Simulation summary

DFT-PBEsol run on La4Al3In [C2/m] finished: B0 = 56 GPa
hybrid DFT (HSE06) run on TaGe2 [I4/mmm] finished: B0 = 167 GPa
PET-OMat-S+D3(BJ) (machine-learned potential) run on monoclinic CdN3 [P2_1/c] finished: B0 = 42 GPa
MACE-MPA-0 (machine-learned potential) run on CaScMn2Ge2 [P-3m1] finished: B0 = 54 GPa
DFT-PBEsol run on tetragonal CuCaSr4 [P4/mmm] finished: B0 = 17 GPa
vdW-DF2 run on orthorhombic TiNAt [Pmmn] finished: B0 = 37 GPa
MACE-MPA-0 (machine-learned potential) run on cubic PbPdZr [F-43m], on the lattice of TiPdPb finished: B0 = 152 GPa
EAM (force field) run on orthorhombic NiPdCo4 [Amm2] finished: B0 = 175 GPa